Calculated properties

Calculations on intermetallic La₃PdIn₅ [P-62m] with DFT (r2SCAN) yield a nearest-neighbour Pd–In distance of 2.98 Å, a first-neighbor distance r(In–In) of 3.02 Å and a nearest-neighbour La–Pd distance of 3.06 Å.
Calculations on Ti₄ZnSi₇ (titanium zinc silicide) [I-4m2] with DFT (r2SCAN) yield a first-neighbor distance r(Si–Si) of 2.42 Å, a nearest-neighbour Zn–Si distance of 2.51 Å and a nearest-neighbour Ti–Si distance of 2.55 Å.
Calculations on RbLiOsO4 [I-4] with DFT (r2SCAN) yield a nearest-neighbour Os–O distance of 1.78 Å, a nearest-neighbour Li–O distance of 2.01 Å and a nearest-neighbour Rb–O distance of 2.92 Å.
Calculations on Sr2Pd3In [R-3m] with DFT (r2SCAN) yield a nearest-neighbour Pd–In distance of 2.77 Å and a nearest-neighbour Sr–Pd distance of 3.20 Å.
Calculations on InTiVI₆ (indium titanium vanadium iodide) [C2] with r2SCAN+U+rVV10 yield a nearest-neighbour Ti–I distance of 2.82 Å, a nearest-neighbour V–I distance of 2.85 Å and a nearest-neighbour In–I distance of 3.35 Å.
Calculations on intermetallic Y₃Rh₃InSn₂ [Amm2] with DFT (r2SCAN) yield a nearest-neighbour Rh–Sn distance of 2.72 Å, a nearest-neighbour Rh–In distance of 2.78 Å and a nearest-neighbour Y–Rh distance of 2.94 Å.
With r2SCAN+U, we obtain for YPu₂F₈ (yttrium plutonium fluoride) [C2/m] a nearest-neighbour Y–F distance of 2.15 Å and a nearest-neighbour Pu–F distance of 2.35 Å.
With DFT (r2SCAN), we obtain for SrPd₂SnSb (strontium palladium tin antimonide) [P4/nmm] a nearest-neighbour Pd–Sb distance of 2.65 Å, a nearest-neighbour Pd–Sn distance of 2.71 Å and a nearest-neighbour Sr–Sb distance of 3.48 Å.
Calculations on CeTiSbO₆ [P312] with r2SCAN+U yield a nearest-neighbour Ti–O distance of 1.97 Å, a nearest-neighbour Sb–O distance of 1.98 Å and a nearest-neighbour Ce–O distance of 2.44 Å.
Calculations on Hf₁₀Ga₃Sb₃ (hafnium gallium antimonide) [P-62m] with DFT (r2SCAN) yield a first-neighbor distance r(Hf–Hf) of 2.73 Å, a nearest-neighbour Hf–Ga distance of 2.79 Å and a nearest-neighbour Hf–Sb distance of 2.84 Å.
With DFT (r2SCAN), we obtain for intermetallic Mg₅Cu [C2/m] a nearest-neighbour Mg–Cu distance of 2.67 Å and a first-neighbor distance r(Mg–Mg) of 2.99 Å.
With r2SCAN+rVV10, we obtain for LiCu2TaSe4 [P-42m] a nearest-neighbour Cu–Se distance of 2.43 Å, a nearest-neighbour Ta–Se distance of 2.43 Å and a nearest-neighbour Li–Se distance of 2.58 Å.
With DFT (r2SCAN), we obtain for SrRh4Ge6 [I-42m] a nearest-neighbour Rh–Ge distance of 2.40 Å and a nearest-neighbour Sr–Rh distance of 3.14 Å.
Calculations on Hg₃CrO₅ (mercury chromium oxide) [Pca2₁] with r2SCAN+U yield a nearest-neighbour Cr–O distance of 1.61 Å and a nearest-neighbour Hg–O distance of 2.05 Å.
Calculations on Na₃BrCl₂ [P-3m1] with DFT (r2SCAN) yield a nearest-neighbour Na–Cl distance of 2.83 Å and a nearest-neighbour Na–Br distance of 2.93 Å.
With DFT (r2SCAN), we obtain for intermetallic La₅RuPt₂ [C2/m] a nearest-neighbour La–Ru distance of 2.80 Å and a nearest-neighbour La–Pt distance of 2.92 Å.
With r2SCAN+U, we obtain for Rb₂Ni₃PdF₁₂ (rubidium nickel palladium fluoride) [R-3m] a nearest-neighbour Pd–F distance of 1.93 Å, a nearest-neighbour Ni–F distance of 1.96 Å and a nearest-neighbour Rb–F distance of 2.90 Å.
With r2SCAN+rVV10, we obtain for ordered Rb₀.₅K₀.₅InCl₂ [P2/m] a nearest-neighbour K–Cl distance of 3.14 Å, a nearest-neighbour In–Cl distance of 3.16 Å and a nearest-neighbour Rb–Cl distance of 3.21 Å.
With r2SCAN+rVV10, we obtain for C₁₉H₁₃BF₂N₂O₂ [Cc] a nearest-neighbour C–H distance of 1.08 Å, a nearest-neighbour C–O distance of 1.30 Å, a nearest-neighbour C–N distance of 1.35 Å, a first-neighbor distance r(C–C) of 1.38 Å and a nearest-neighbour B–F distance of 1.39 Å.
With r2SCAN+rVV10, we obtain for C₁₈H₁₂Br₂O₂ [P2₁] a nearest-neighbour C–H distance of 1.08 Å, a nearest-neighbour C–O distance of 1.36 Å, a first-neighbor distance r(C–C) of 1.37 Å and a nearest-neighbour C–Br distance of 1.89 Å.
With DFT (r2SCAN), we obtain for ordered NiGe₀.₅Si₀.₅ [P2₁/m] a nearest-neighbour Ni–Si distance of 2.26 Å and a nearest-neighbour Ni–Ge distance of 2.33 Å.
With DFT (r2SCAN), we obtain for intermetallic Mg₃Au₄Ga₂ [C2/m] a nearest-neighbour Au–Ga distance of 2.59 Å and a nearest-neighbour Mg–Au distance of 2.76 Å.
Calculations on Zr5Cu4Zn [P4/mmm] with DFT (r2SCAN) yield a nearest-neighbour Zr–Cu distance of 2.80 Å and a nearest-neighbour Zr–Zn distance of 2.87 Å.
Calculations on CeTm₄N₅ (cerium thulium nitride) [I4/m] with DFT (r2SCAN) yield a nearest-neighbour Tm–N distance of 2.38 Å and a nearest-neighbour Ce–N distance of 2.42 Å.
Calculations on NaCrP₂S₇ [C2] with DFT (r2SCAN) yield a nearest-neighbour P–S distance of 2.02 Å, a nearest-neighbour Cr–S distance of 2.41 Å and a nearest-neighbour Na–S distance of 3.08 Å.
With DFT (r2SCAN), we obtain for La₅Sn₃P (lanthanum tin phosphide) [P6₃/mcm] a nearest-neighbour La–P distance of 2.93 Å and a nearest-neighbour La–Sn distance of 3.36 Å.
With DFT (r2SCAN), we obtain for intermetallic Co₂Ni₅Ir₂ [P-1] a first-neighbor distance r(Ni–Ni) of 2.45 Å, a nearest-neighbour Co–Ni distance of 2.46 Å and a nearest-neighbour Co–Ir distance of 2.52 Å.
Calculations on NaAcO₂ (sodium actinium oxide) [I4₁/amd] with DFT (r2SCAN) yield a nearest-neighbour Ac–O distance of 2.50 Å and a nearest-neighbour Na–O distance of 2.50 Å.
Calculations on C28H40O2 [P-1] with r2SCAN+rVV10 yield a nearest-neighbour C–H distance of 1.08 Å, a nearest-neighbour C–O distance of 1.23 Å and a first-neighbor distance r(C–C) of 1.36 Å.
With DFT (r2SCAN), we obtain for LiPtTeO₆ [P-31c] a nearest-neighbour Te–O distance of 1.95 Å, a nearest-neighbour Pt–O distance of 1.98 Å and a nearest-neighbour Li–O distance of 2.20 Å.
With DFT (r2SCAN), we obtain for Ba₂Cu₂TeSeF₂ [P4mm] a nearest-neighbour Cu–Se distance of 2.56 Å, a nearest-neighbour Ba–F distance of 2.63 Å and a nearest-neighbour Cu–Te distance of 2.65 Å.
With r2SCAN+U+rVV10, we obtain for Cs₃Cu₂CdCl₉ (cesium copper cadmium chloride) [C2/m] a nearest-neighbour Cu–Cl distance of 2.30 Å, a nearest-neighbour Cd–Cl distance of 2.46 Å and a nearest-neighbour Cs–Cl distance of 3.47 Å.